| Crystal | Space group | System | Method | Remark | Result |
|---|---|---|---|---|---|
| reaction Al(CH3CH(CH2)CH3)(EtCp)* → Al(CH3CH(CH2)CH3)* + (EtCp)* on Al-terminated RuAl(100) | - | - | optB88-vdW//rev-vdW-DF2 | this method puts whole depositions too far uphill | reaction energy relative to isolated adsorbed species, without coadsorbate interactions 0.41 eV |
| Σ93 (825)[11-2] symmetric tilt grain boundary in fcc Ir | - | - | LAK + Landauer transport | the same calculation in r2SCAN missed its lab check | resistance-area product 0.692 fΩ m²; average probability of electron reflection 58.0 %; Landauer conductance per unit area 0.8372 ×10¹⁵ S/m² |
| Ge(111) surface with Cl termination | - | reaction SiH4(g) + Cl* → SiH3* + HCl(g) (exchange with a surface group; the two bonds swap partners) at a surface Ge atom, 1.25 nm² supercell | transition-state theory on rev-vdW-DF2//r2SCAN+rVV10 | not checked against measurements | common logarithm of the barrier-crossing frequency per free site, in s⁻¹, from the gas at 1 Torr and 300 °C -16.5; common logarithm of the barrier-crossing frequency per free site, in s⁻¹, from the gas at 1 Torr and 400 °C -13.6; common logarithm of the barrier-crossing frequency per free site, in s⁻¹, from the gas at 1 Torr and 500 °C -11.4 |
| amorphous 1:1:2 indium-gallium-zinc oxide | - | Zn atom (bonded to 4 O and 1 H; to 4 O without the defect; 2.09 Å from the defect) at interstitial H (charge -1; as H on metal; nearest metals Ga at 1.6 Å, Zn at 2.1 Å, Zn at 3.0 Å, In at 3.2 Å and Zn at 3.3 Å) | LAK on r2SCAN geometries | such values missed their lab check; a learned potential made the glass; usually not the lowest form at this charge; includes a lasting rearrangement of the glass | ⁶⁷Zn quadrupolar coupling constant C_Q -23.7 MHz |
| fluorite CaF$_{2}$ | - | Al substituting for Ca (Al$_{Ca}$), under the most favourable growth conditions for the dopant, Δμ_Al = 0 eV and Δμ_Ca = -2.39 eV relative to the elemental phases | r2SCAN with HSE06 band edges | not checked against measurements | ΔE$_{f}$(q = +1) with the Fermi energy at the VBM -4.90 eV; ΔE$_{f}$(q = 0) with the Fermi energy at the VBM 3.20 eV; ΔE$_{f}$(q = -1) with the Fermi energy at the VBM 11.02 eV; ΔH$_{f}$ (E$_{F}$ = E$_{VBM}$ + E$_{g}$/2) -0.18 eV |
| cubic zincblende Al$_{0.83}$Sc$_{0.17}$N having O on 12.5% of its anion sites and compensating vacancies on 4.17% of its cation sites | - | σ = 0, single SQS configuration, Al$_{38}$Sc$_{8}$N$_{42}$O$_{6}$ | DFT-LDA | not checked against measurements | energy relative to the wurtzite phase 66.6 meV per formula unit |
| monoclinic HfO$_{2}$ | P2$_{1}$/c | La–vacancy complex (La$_{Hf}$–V$_{O}$), charge 0, spin 1/2, on the O site with 3 Hf at a mean 2.08 Å, about C1 symmetry, nucleus: Hf with 7 O at 2.03 to 2.26 Å, 3.52 Å from the atom with the most spin | DD-PBE0 on HSE06 geometries | hardly checked against measurements for such a metal; the orbital term is left out, and may be large; the isotropic part lacks core polarization | ¹⁷⁷Hf Fermi contact hyperfine interaction 14.2 MHz; dipolar ¹⁷⁷Hf hyperfine coupling constant T (A∥ = a$_{iso}$ + 2T) 0.64 MHz |
| gaseous FeO(OH)2 | - | name: dihydroxooxoiron | binary-encounter-Bethe (BEB) theory on Hartree-Fock orbitals with an ωB97M-V threshold | not checked against measurements; its ionization threshold is unsure; Hartree-Fock's electronic state may differ from DFT's | total cross section for ionization by electron impact at 12 eV 0.0563 Å²; total cross section for ionization by electron impact at 15 eV 0.376 Å²; total cross section for ionization by electron impact at 20 eV 1.63 Å²; total cross section for ionization by electron impact at 30 eV 3.86 Å²; total cross section for ionization by electron impact at 50 eV 6.18 Å²; total cross section for ionization by electron impact at 70 eV 7.08 Å² |
| Ti(N(CH3)2)N adsorbed on N/Ti-terminated TiN(100) | - | - | rev-vdW-DF2 | - | Bader net charge Q$_{ads}$ -0.34 e; ΔΦ upon adsorption (1 adsorbate per 1.07 nm²) 0.09 eV; top harmonic vibrational frequency of the adsorbed species 3026 cm⁻¹ |
| interstitial C at the coincidence interface of Al-terminated θ-CuAl2(001) with TiN(001) | - | one solute atom per 0.72 nm², matched at 1:4 surface cells, rotated by 0°, TiN strained by 0.3% and 0.3% | GGA-PBEsol | the same calculation in r2SCAN missed its lab check; an idealized interface, with no sites tried inside the TiN | solute-induced change in the work of separation per solute atom in the Rice-Wang model, solute on the CuAl$_{2}$ side after fracture (negative = embrittling) -0.08 eV |
| amorphous In-Ga-Zn oxide (In:Ga:Zn = 1:3:6) | - | O atom (bonded to 1 In, 1 Ga and 2 Zn; 2.76 Å from the defect) at an O vacancy holding two H (charge 0; as two H on metals; the missing O was bonded to 1 Ga and 3 Zn; nearest metals Zn at 2.0 Å, Zn at 2.1 Å, Ga at 2.6 Å, Zn at 2.8 Å and Zn at 3.3 Å) | HSE06 on r2SCAN geometries | such values missed their lab check; a learned potential made the glass | ¹⁷O quadrupolar coupling constant C_Q -2.79 MHz |
| thermal ALD of IrAl on Al/Ir-terminated IrAl(110) using IrCl(CO)$_{3}$ and then Al(CH$_{3}$)$_{3}$ | - | doses: 10 Pa for 2 s then 100 Pa for 10 s, with 5 s purges | a mean-field microkinetic model on RPBE//rev-vdW-DF2 (worse than guessing on published processes) | this model missed its lab check; growth from the precursor alone may be false; the model has no sink for the precursor's carbon, so any that stays limits growth; saturation is unsure, as dense layers rebuild the surface; self-limited growth, off the film's composition, with solid C favoured; not yet steady | net Al atom uptake per ALD cycle at 100 °C 0.00 atoms/nm²; net Ir atom uptake per ALD cycle at 100 °C 0.21 atoms/nm² |
| amorphous Al$_{2}$O$_{3}$ film surface with an areal OH density of 7.2/nm² | - | reaction O-H* + Ru(tmm)(CO)3 → O-Ru(CO)3(tmm·H)* (Ru(tmm)(CO)3 = tricarbonyl(trimethylenemethane)ruthenium) at a full inhibitor layer of acetic acid (bound by AcOH + OH* → C2H3O2* + H2O; 5.4 per nm²), less one molecule per cell,, surface cell area 1.11 nm² | ωB97M-V//r2SCAN+rVV10 | not checked against measurements; one patch of a glass that a learned potential made; the reference layer relaxed to a lower form; the slab has a lower form | apparent barrier (transition state vs. separated reactants) 1.18 eV; energy barrier with respect to the adsorbed state 1.82 eV; inhibitor-induced shift in transition-state energy (inhibited minus uninhibited surface, each at its best site) 0.53 eV; reaction energy from the separated reactants to the adsorbed products 0.56 eV |
| bare Cu(111) | - | reaction HfCp(NMe2)3 → Hf(C5H5)(NMe2)2* + NMe2* (HfCp(NMe2)3 = (cyclopentadienyl)tris(dimethylamido)hafnium) at a full inhibitor layer of hexanethiol (bound by HexSH → C6H13S* + ½ H2; 6.1 per nm²), less one molecule per cell,, 1.48 nm² cell, gas at 10 Pa | transition-state theory on optB88-vdW//r2SCAN+rVV10 | not checked against measurements; a lower path may exist; a surface atom is drawn up, over an unknown barrier; from a constrained structure, not a true saddle; the inhibitors move aside, over an unknown barrier; with estimated vibrations | log10 of the surface reaction rate constant relative to the adsorbed state, k in s⁻¹, T = 250 °C -65.2 |
| reaction CH3C(CH2)C(CH3)CH3* → dmbd* + H* on Ru(10-15) | - | dmbd: 2,3-dimethylbutadiene | harmonic transition-state theory on r2SCAN+rVV10//rev-vdW-DF2 | the same calculation in rev-vdW-DF2 missed its lab check on barriers | log10(k$_{1}$/s⁻¹), forward step, T = 200 °C 12.8; log10(k$_{1}$/s⁻¹), forward step, T = 300 °C 12.9; log10(k$_{1}$/s⁻¹), forward step, T = 400 °C 12.9; common logarithm of the rate constant of the back reaction in s⁻¹ per site, at 300 °C and unit coverages 6.4 |
| otherwise H-saturated Si(110) | - | reaction GeH3* → GeH* + H2(g) (elimination from an adsorbed fragment; the group's H leaves with one of its own H atoms) at two bonded surface atoms (Ge-GeH3 and Ge-H), 1.25 nm² supercell | r2SCAN+rVV10 | the saddle covers only part of the step; the surface rearranged as it relaxed | ZPVE correction to the activation barrier -0.12 eV |
| clean GaN(10-10) | - | neutral Y atom on Ga's site, 1.32 nm² cell | r2SCAN+rVV10 | - | Bader charge of the Y atom (in the top atomic layer) 2.01 e; Bader charge of the Y atom (in the second atomic layer) 1.99 e; Bader charge of the Y atom (in the third atomic layer) 2.00 e; Bader charge of the Y atom (in the fourth atomic layer) 2.00 e; Bader charge of the Y atom (in the sixth atomic layer) 1.99 e |
| MoCp(CO) adsorbed on Mo(111) | - | - | rev-vdW-DF2 | - | Bader net charge Q$_{ads}$ -1.20 e; ΔΦ upon adsorption (1 adsorbate per 1.2 nm²) -0.25 eV; top harmonic vibrational frequency of the adsorbed species 3141 cm⁻¹ |
| gas-phase dissociative electron attachment e⁻ + RuCpMe(CO)2 → RuMe(CO)2 + Cp⁻ | - | - | B2GP-PLYP-D3(BJ)//ωB97X-D3(BJ) | not checked against measurements | thermochemical onset at 0 K 2.78 eV |
| V_Al on Al-terminated C15-Al$_{2}$Lu(111) | - | most stable termination, unreconstructed | r2SCAN + transition-state theory with r2SCAN vibrations | this method missed its lab check on pure metals' adatoms | decimal logarithm of the defect diffusivity in cm²/s at 300 °C -8.6; log10(δD_s / cm³ s⁻¹) at 100 °C, stoichiometric crystal -33.5; log10(δD_s / cm³ s⁻¹) at 300 °C, stoichiometric crystal -24.9; log10(δD_s / cm³ s⁻¹) at 400 °C, stoichiometric crystal -22.5 |
| Ga$_{2}$O$_{3}$ in the amorphous phase | - | 14 O atoms (those within 4 Å of the defect) at an O vacancy (charge 0; the missing O was bonded to 3 Ga; nearest metals Ga at 1.6 Å, Ga at 1.6 Å, Ga at 1.9 Å, Ga at 3.4 Å and Ga at 3.5 Å) | r²SCAN | not checked against measurements; a learned potential made the glass | site-averaged initial-state O 1s CLBE shift relative to the same sites without the defect 0.00 eV |
| Cl at an Al site of the [-111] Σ7 (321) symmetric tilt grain boundary in NiAl with the CsCl structure | - | substitutional at an Al site 0.6 Å from the GB plane, one solute per 0.92 nm² | r²SCAN | not checked against measurements | energy change on moving the solute from a substitutional site in bulk NiAl to the segregation site -1.24 eV |
| reaction Rh(C2H4)2(acac)(g) → Rh(s) + 17/4 C(s) + CO2(g) + 15/4 CH4(g) | - | acac: acetylacetonate | rev-vdW-DF2 | this method missed its lab check, putting depositions too far uphill | ZPE-uncorrected reaction energy (electronic energies only) -3.92 eV; reaction free energy at 200 °C with each gas at 1 bar -6.36 eV; reaction free energy at 300 °C with each gas at 1 bar -6.82 eV; reaction free energy at 400 °C with each gas at 1 bar -7.26 eV |
| ZrO$_{2}$ | Pca2$_{1}$ | Ca substituting for Zr (Ca$_{Zr}$), chemical potentials referenced to the elemental phases | r2SCAN with HSE06 band edges | not checked against measurements | ΔH$_{f}$ (E$_{F}$ = E$_{VBM}$ + E$_{g}$/2) 3.20 eV; favored charge state for the Fermi level at the gap center -2 e |